Simulation summary

Within rev-vdW-DF2 on r2SCAN+rVV10 geometries, the reaction Si-O + H2O → Si-OH + H-O of one molecule with one Si-O bond in porous organosilicate glass (SiCOH) with two methyl groups to three Si (modelled as Si27C18O45H54) (at one 1.62 Å bond picked as typical, with the attacked Si bonded to 3 O and 1 C, and the leaving O to 2 Si at an angle of 141° to the bond) (remark: the same calculation in r2SCAN+rVV10 missed its lab check on reaction energies; the glass is a bond-switching model) is found to have a ΔEr with respect to the isolated gas molecule and the empty glass host (exothermic if < 0) of 0.23 eV.
The reaction CH3* → CH2* + H* (decomposition of an adsorbed fragment; the group's H moves to a surface Si atom that is two bonds from its site, and its C atom bonds to a surface Si atom that is bonded to its site) at the two atoms of one dimer (Si-CH3 and Si-H) on otherwise adsorbate-free Si(001)-(2×1) (lateral cell area of 2.36 nm²) was studied in HSE06-D3(BJ)//r2SCAN+rVV10 (remark: not checked against measurements; a bare dimer is flat rather than buckled in some state; a state with two lone dangling bonds may have a lower, spin-polarized form), where its reaction energy (ΔE_rxn) equals 0.43 eV.
Within rev-vdW-DF2//r2SCAN+rVV10, the reaction Hf(NEtMe)4 → Hf(NEtMe)3* + NEtMe* (Hf(NEtMe)4 = tetrakis(ethylmethylamido)hafnium) at a full inhibitor layer of acetylacetone (enol) (bound by Hacac → C5H7O2* + ½ H2; 2.5 per nm²), less one molecule per cell, on bare Ru(0001) (1.57 nm² cell) (remark: not checked against measurements; other bonds change too) is found to have a reaction energy from the separated reactants to the adsorbed products of -0.29 eV.
Within rev-vdW-DF2, HI* + O* → OH* + I* on IrAl (110), mixed Al–Ir terminated surface (remark: not checked against measurements) is found to have a reaction energy for separately adsorbed reactants and products of -1.40 eV.
the elementary step CCCCO* + * → CCC* + CO* on Mo(110) was studied in rev-vdW-DF2 (remark: not checked against measurements), where its reaction energy for separately adsorbed reactants and products equals -0.42 eV.
Within r2SCAN+rVV10, the reaction O-H* + AlMe2(OiPr) → O-AlMe2* + iPrOH (AlMe2(OiPr) = isopropoxodimethylaluminium) on a-SiO2 with an OH site density of 4.1 sites/nm² (slab cell with a surface area of 1.45 nm²) (remark: not checked against measurements; one patch of a glass that a learned potential made; the slab has a lower form) is found to have a reaction energy from the separated reactants to the adsorbed products of -2.08 eV, a ΔE, separated reactants → separated products of -1.16 eV and a product desorption energy of 0.92 eV.
Within r2SCAN+rVV10//rev-vdW-DF2, SiClF3(ads) → SiClF2(ads) + F(ads) on Si-terminated tetragonal WSi2(112) (remark: not checked against measurements) is found to have a reaction energy for separately adsorbed reactants and products of -1.19 eV.
Within r2SCAN+rVV10//rev-vdW-DF2, the step RhH* + H* → Rh* + H2* on the Al/Rh-terminated RhAl(110) surface (remark: this method puts whole depositions too far uphill) is found to have a reaction energy for separately adsorbed reactants and products of 0.46 eV.
Within PBE0-D3(BJ) on r2SCAN+rVV10 geometries, the reaction Zr-O + HF → Zr-F + H-O of one molecule with one Zr-O bond in non-crystalline Zr2Al2O7 (on average for 2 bonds taken as representative) (remark: the same calculation in r2SCAN+rVV10 missed its lab check on reaction energies; a learned potential made the glass; the search is unsure in glasses with a metal; many such bonds gave no path; at some sites the attacked bond doesn't fully break) is found to have a ΔEr with respect to the isolated gas molecule and the empty glass host (exothermic if < 0) of 0.26 eV.
Within HSE06-D3(BJ)//r2SCAN+rVV10, the reaction N-H* + HfCpCl3 → N-HfCl3* + CpH (HfCpCl3 = trichloro(cyclopentadienyl)hafnium) on AlN(0001), with NH2 on three in four of the top Al atoms and NH3 on the rest (1.00 nm² cell) (remark: not checked against measurements; the polar slab has an unscreened field) is found to have a reaction energy from the separated reactants to the adsorbed products of -1.31 eV, a ΔE, separated reactants → separated products of -0.94 eV and a product desorption energy of 0.37 eV.
The reaction [C4H7O]* + Mo(NtBu)2(NMe2)2 → NMe2* + [C4H7O]Mo(NtBu)2(NMe2)* (Mo(NtBu)2(NMe2)2 = bis(tert-butylimido)bis(dimethylamido)molybdenum) at a full inhibitor layer of butanal (bound by butanal → C4H7O* + ½ H2; 5.6 per nm²), less one molecule per cell, on clean TiN(100) (slab cell with a surface area of 1.78 nm²) was studied in rev-vdW-DF2//r2SCAN+rVV10 (remark: not checked against measurements; a product has no bond to the surface, and might desorb; other bonds change too), where its reaction energy from the separated reactants to the adsorbed products equals 0.11 eV.
the reaction AlHCl* → AlH* + Cl* on Al/Sc-terminated Al3Sc(111) was studied in optB88-vdW//rev-vdW-DF2 (remark: this method puts whole depositions too far uphill), where its reaction energy for separately adsorbed reactants and products equals 0.06 eV.